First-principles data

formula; system; functional; remark; E_rel (reference: polar phase) [meV per 10-atom cell]
a CuInP2S6-type monolayer of CuInP2S6; at +2% biaxial strain, in a form with the mobile ion in the middle plane, moved towards the phosphorus, on the polar form's lattice; DFT (LDA); not checked against measurements; 259.61